Simulation summary

Within DFT-r2SCAN, the (11-1) surface plane of stranskiite (CuZn$_{2}$(AsO$_{4}$)$_{2}$) (outermost layer O, subsurface O and ZnO) is found to have an on-site magnetic moment μ of the outermost Cu atoms of 0.66 μ_B. The (001) surface of CoPt (Pmma) (ending in Pt over Co) was studied in DFT-r2SCAN, where its on-site magnetic moment μ of the outermost Pt atoms equals 0.42 μ_B and its on-site magnetic moment μ of the outermost Co atoms equals 2.25 μ_B. Within DFT-r2SCAN, the (010) surface plane of monoclinic Co3 Ni7 (C2/m, no. 12) (outermost layer Co3 Ni7, subsurface Co3 Ni7) is found to have an on-site magnetic moment μ of the outermost Co atoms of 2.14 μ_B and an on-site magnetic moment μ of the outermost Ni atoms of 0.85 μ_B. The (112) surface plane of orthorhombic Mn1 P1 Ta1 (Pnma, no. 62) (outermost layer MnP$_{2}$, subsurface Ta) was studied in DFT-r2SCAN, where its on-site magnetic moment μ of the outermost Mn atoms equals 3.05 μ_B. The (100) surface plane of tetragonal vanadium dihydride (VH$_{2}$) (I4/mmm, no. 139) (outermost layer VH$_{2}$, subsurface VH$_{2}$) was studied in DFT-r2SCAN, where its on-site magnetic moment μ of the outermost V atoms equals 1.69 μ_B. The (001) surface of EuCr2As2 (I4/mmm) (ending in half a plane of Eu over As) was studied in DFT-r2SCAN, where its on-site magnetic moment μ of the outermost Eu atoms equals 6.81 μ_B and its on-site magnetic moment μ of the outermost Cr atoms equals 3.13 μ_B. Within DFT-r2SCAN, the (010) surface plane of orthorhombic Sn2 V1 (Fddd, no. 70) (outermost layer Sn, subsurface V$_{2}$Sn$_{2}$) is found to have an on-site magnetic moment μ of the outermost V atoms of 2.07 μ_B. Within DFT-r2SCAN, the (001) surface plane of orthorhombic B1 Fe1 W1 (Pnma, no. 62) (outermost layer Fe, subsurface B) is found to have an on-site magnetic moment μ of the outermost Fe atoms of 2.89 μ_B. The (010) surface plane of monoclinic Cu1 O8 P2 Ti1 (P2$_{1}$/m, no. 11) (outermost layer O, subsurface O and CuTiP$_{2}$O$_{4}$) was studied in DFT-r2SCAN, where its on-site magnetic moment μ of the outermost Cu atoms equals 0.71 μ_B. Within DFT-r2SCAN, the (011) surface of CuMnHfSe4 (Imma) (ending in half a plane of Mn over Cu) is found to have an on-site magnetic moment μ of the outermost Mn atoms of 4.11 μ_B. The (1-11) surface plane of rhodonite (CaMn$_{4}$Si$_{5}$O$_{15}$) (outermost layer O, subsurface Mn (out of MnSiO$_{2}$), O (out of MnO), Mn (out of MnO), SiO$_{2}$ (out of MnSiO$_{2}$), O and O) was studied in r²SCAN+U, where its on-site magnetic moment μ of the outermost Mn atoms equals 3.99 μ_B. Within DFT-r2SCAN, the (010) surface plane of monoclinic Gd2 O15 W4 (P2$_{1}$/c, no. 14) (outermost layer a half-occupied layer of O, subsurface O, O, W, O, a half-occupied layer of O and W) is found to have an on-site magnetic moment μ of the outermost Gd atoms of 6.82 μ_B. The (110) surface of Mg2VRh5B2 (P4/mbm) (ending in half a plane of V over MgRh2) was studied in DFT-r2SCAN, where its on-site magnetic moment μ of the outermost V atoms equals 2.12 μ_B. Within DFT-r2SCAN, the (100) surface plane of cubic Ce3 Ga1 (Pm-3m, no. 221) (outermost layer a half-occupied layer of Ce, subsurface CeGa) is found to have an on-site magnetic moment μ of the outermost Ce atoms of 0.95 μ_B. Within DFT-r2SCAN, the (20-1) surface of Sc3Zr2Co2 (C2/m) (ending in Zr over Sc) is found to have an on-site magnetic moment μ of the outermost Co atoms of 0.11 μ_B. The (100) surface of Sr2V3O8 (C2/m) (ending in Sr over 4 O) was studied in r²SCAN+U (remark: The ionisation energy lies outside the usual range, so it may be wrong), where its on-site magnetic moment μ of the outermost V atoms equals 0.80 μ_B.